MACE-MPA-0 (machine-learned potential) predicts that tetragonal CsGaRe2O6 (P4/mmm) has a lowest q = 0 optical phonon frequency ν_opt (minus sign if imaginary) of 83.86 cm^-1. PBE gives B3Al2Sb5 (C2) a lowest q = 0 optical phonon frequency ν_opt (minus sign if imaginary) of 92.73 cm^-1, an average high-frequency dielectric constant of 13.77 and a long-wavelength index of refraction (isotropic average) of 3.710. MACE-MPA-0 (machine-learned potential) predicts that tetragonal InCuO (P-42m) has a lowest q = 0 optical phonon frequency ν_opt (minus sign if imaginary) of -26.06 cm^-1. revPBE gives cubic CsO4Cl (F-43m) a lowest q = 0 optical phonon frequency ν_opt (minus sign if imaginary) of 23.92 cm^-1. PET-OMat-S (machine-learned potential) gives orthorhombic NbRe (Cmmm) a lowest q = 0 optical phonon frequency ν_opt (minus sign if imaginary) of 144.9 cm^-1. GFN1-xTB (tight binding) predicts that InGaAlAs3 (P3m1) (+1.5% uniaxial strain along [11-20], other dimensions held) has a lowest q = 0 optical phonon frequency ν_opt (minus sign if imaginary) of 17.75 cm^-1. PBEsol gives rock-salt InSb (uniaxial strain ε = +0.5% along [111]) a lowest q = 0 optical phonon frequency ν_opt (minus sign if imaginary) of 109.2 cm^-1. PBEsol gives Ba3ZrSn2O9 (P-3m1) a lowest q = 0 optical phonon frequency ν_opt (minus sign if imaginary) of 93.76 cm^-1. r2SCAN predicts that trigonal VMoN2 (P-3m1) has a lowest q = 0 optical phonon frequency ν_opt (minus sign if imaginary) of 223.1 cm^-1. PBE gives tetragonal ordered SnZr0.5Ti0.5O3 (P4mm) a lowest q = 0 optical phonon frequency ν_opt (minus sign if imaginary) of -52.24 cm^-1, an average high-frequency dielectric constant of 6.242, a long-wavelength index of refraction (isotropic average) of 2.498 and a ne − no of -0.041. r2SCAN+D4 gives rhombohedral GaP (R-3m) a lowest q = 0 optical phonon frequency ν_opt (minus sign if imaginary) of 76.08 cm^-1, an average high-frequency dielectric constant of 10.91 and a long-wavelength index of refraction (isotropic average) of 3.303. Measurements on GaP (F-43m) find a refractive index of 3.32. Measurements on GaP (zincblende, F-43m) find an electronic permittivity of 9 (298 K). PBEsol predicts that Cs2PtC2 (P-3m1) has a lowest q = 0 optical phonon frequency ν_opt (minus sign if imaginary) of 26.61 cm^-1. SevenNet-0 (machine-learned potential) gives Co2AgAl3 (Cm) a lowest q = 0 optical phonon frequency ν_opt (minus sign if imaginary) of 91.86 cm^-1. PBEsol gives CoPdSi4 (P4/mmm) a lowest q = 0 optical phonon frequency ν_opt (minus sign if imaginary) of 145.8 cm^-1. MACE-MPA-0 (machine-learned potential) gives tetragonal LaLuTi2O6 (P4/mmm) a lowest q = 0 optical phonon frequency ν_opt (minus sign if imaginary) of -229.6 cm^-1. PBE+D3(BJ) predicts that MgI2 (R-3m) (-2.4% biaxial strain in the (0001) plane) has a lowest q = 0 optical phonon frequency ν_opt (minus sign if imaginary) of 66.20 cm^-1. rigid-ion Morse (force field) gives tetragonal ordered Mg0.5Zn0.5O (P-4m2) (+0.5% equibiaxial strain in (001)) a lowest q = 0 optical phonon frequency ν_opt (minus sign if imaginary) of 201.6 cm^-1. SevenNet-0 (machine-learned potential) gives rhombohedral MgSnAs2 (R3m) a lowest q = 0 optical phonon frequency ν_opt (minus sign if imaginary) of 54.64 cm^-1. PET-OMat-S (machine-learned potential) gives tetragonal ScAu2 (I4/mmm) a lowest q = 0 optical phonon frequency ν_opt (minus sign if imaginary) of 87.66 cm^-1. PBE predicts that PtCuAl2 (Cm) has a lowest q = 0 optical phonon frequency ν_opt (minus sign if imaginary) of 117.2 cm^-1. PBE predicts that Li6CdO4 (P42/nmc) has a lowest q = 0 optical phonon frequency ν_opt (minus sign if imaginary) of -71.50 cm^-1, an average high-frequency dielectric constant of 3.439, a long-wavelength index of refraction (isotropic average) of 1.854 and a ne − no of -0.057. CHGNet 0.3.0 (machine-learned potential) gives IrSi (P213) (+0.5% uniaxial strain along [001]) a lowest q = 0 optical phonon frequency ν_opt (minus sign if imaginary) of 66.20 cm^-1. SevenNet-l3i5 (machine-learned potential) predicts that antiperovskite Sc3AlC (Pm-3m) has a lowest q = 0 optical phonon frequency ν_opt (minus sign if imaginary) of 170.4 cm^-1. EAM (force field) gives orthorhombic Co3Ag (Imm2) a lowest q = 0 optical phonon frequency ν_opt (minus sign if imaginary) of 48.33 cm^-1.